{"compound": "Si(110) with a single hydrogen atom chemisorbed on each first-layer silicon atom", "system": "etch step (*Si)SiF3 + H2O(g) → *SiH + SiF3(OH)(g) (H2O breaking the last Si-Si back bond; once the site has reacted with 2 HF), 1.25 nm² slab model", "method": "HSE06-D3(BJ)//r²SCAN+rVV10", "remark": "r2SCAN+rVV10 missed its lab check on barriers; may include the relief of strain in an etched pit", "reverse barrier (from the adsorbed products) [eV]": 3.37}
{"compound": "amorphous SiO2 with 4.1 Si-CH3 per nm²", "system": "etch step (*O)3Si(CH3) + HF(g) + NH3(g) → (*O)3SiF + CH4(g) + NH3(g) (HF replacing CH3, with NH3 as the proton's relay), at the Si that starts bonded to O at 1.61, O at 1.64, O at 1.66 and C at 1.84 Å, whose 1.84 Å bond breaks, 1.45 nm² cell", "method": "HSE06-D3(BJ)//r²SCAN+rVV10 with a ωB97M-V cluster correction", "remark": "r2SCAN+rVV10 missed its lab check on barriers; a higher saddle may lie on the way; may include the release of crowding strain; one patch of a glass that a learned potential made; one site of one small amorphous model; the saddle covers only a later part of the step; the saddle covers only part of the step", "reverse barrier (from the adsorbed products) [eV]": 2.72}
{"compound": "Si(110) surface with its remaining dangling bonds terminated by H", "system": "reaction GeH3* + H* → GeH2* + H2(g) (elimination from an adsorbed fragment; the group's H leaves with the other site's H) at two bonded surface atoms (Ge-GeH3 and Ge-H), lateral cell area of 1.25 nm²", "method": "HSE06-D3(BJ)//r²SCAN+rVV10 with a ωB97M-V cluster correction", "remark": "not checked against measurements; may be too high, as the path was followed without spin; the path's product lies well above the lowest", "reverse barrier (from the adsorbed products) [eV]": 0.37}
{"compound": "near-interface N dangling bond back-bonded to three Ga for Si3N4 on polar GaN faces", "system": "0.9 Å into the GaN from interface 2, the N face, (000-1), of GaN against Si3N4, total charge 0, reaction: N• + H2 → N-H + H", "method": "HISS", "remark": "one path at one site in one model; the released atom ends up bonded, not free; not checked against measurements", "reverse barrier [eV]": 1.20}
{"compound": "vacant O site near the boundary between non-crystalline SiO2 and non-crystalline InGaZnO4", "system": "0.3 Å into the amorphous SiO2 from interface 1, total charge +2, reaction: H in the O vacancy + H on a nearby anion → the vacancy + H2", "method": "HISS", "remark": "one path at one site in one model; the H2 is bound to the site; the end is hardly a minimum; not checked against measurements", "reverse barrier [eV]": 0.02, "reaction energy (final less initial state) [eV]": 2.03}
{"compound": "β-Si3N4(0001) with 6.0 NH2 and 6.0 NH per nm²", "system": "reaction N-H* + MoF6 → N-MoF5* + HF (first ligand exchange), 1.50 nm² cell", "method": "rev-vdW-DF2//r²SCAN+rVV10", "remark": "r2SCAN+rVV10 missed its lab check on barriers; a lower path may exist; other bonds change too", "reverse barrier (from the adsorbed products) [eV]": 0.99}
{"compound": "vacant O site near the boundary between non-crystalline HfO2 and non-crystalline In2O3", "system": "0.6 Å into the amorphous In2O3 from interface 1, total charge +2, reaction: H in the O vacancy + H on a nearby anion → the vacancy + H2", "method": "r²SCAN", "remark": "one path at one site in one model; not checked against measurements", "reverse barrier [eV]": 0.20}
{"compound": "vacant O site near the boundary between non-crystalline HfO2 and non-crystalline In3GaZn2O8", "system": "6.4 Å into the amorphous In3GaZn2O8 from interface 1, total charge +2, reaction: H in the O vacancy + H on a nearby anion → the vacancy + H2", "method": "HSE", "remark": "one path at one site in one model; not checked against measurements", "reverse barrier [eV]": 0.78}
{"compound": "silicon dangling bond back-bonded to three silicon atoms near the interface of SiO2 with Si(001) (model #3)", "system": "0.8 Å into the Si from interface 2, total charge 0, reaction: Si• + H2 → Si-H + H", "method": "HSE", "remark": "one path at one site in one model; the end is hardly a minimum; this method missed its lab check", "reverse barrier [eV]": 0.01, "reaction energy (final less initial state) [eV]": 1.08}
{"compound": "near-interface Si dangling bond backed by three Si, Si2N2O on Si(001)", "system": "1.0 Å into the Si from interface 2, total charge 0, reaction: Si• + H2 → Si-H + H", "method": "RPBE", "remark": "one path at one site in one model; the released atom ends up bonded, not free; an end point may not be fully relaxed; the path dips below its end; the same calculation in HSE06 missed its lab check", "reverse barrier [eV]": 0.91, "reaction energy (final less initial state) [eV]": -0.10}
{"compound": "near-interface Si dangling-bond defect backed by one N and two C at nitrided SiO2 on 4H-SiC(11-20)", "system": "0.6 Å into the 4H-SiC from interface 1, total charge 0, reaction: Si-F + H2O → Si-OH + HF", "method": "HSE", "remark": "one path at one site in one model; an end point may not be fully relaxed; more than one step, with one saddle converged; not checked against measurements", "reverse barrier [eV]": 0.40}
{"compound": "SiO2 on Si0.75Ge0.25(001) strained to Si", "system": "Si dangling bond (backed by two Si and one Ge, a centre of the Pb family) near the interface, 0.9 Å into the Si0.75Ge0.25 from interface 1, total charge 0, reaction: Si• + NH3 → Si-NH2 + H", "method": "RPBE", "remark": "one path at one site in one model; the bonds that change differ from those named; the released atom ends up bonded, not free; may include a change elsewhere in the stack; the products have a lower arrangement; not checked against measurements", "reverse barrier [eV]": 0.40}